Computed values

CH3C(O)2CHC(CH3)O adsorbed on Pt(111)
functional: rev-vdW-DF2
shortest bond from adsorbate O to surface Pt: 2.00 Å
shortest bond from adsorbate C to surface Pt: 2.08 Å
longest C-C bond length within the adsorbate: 1.60 Å
longest C-O bond length within the adsorbate: 1.40 Å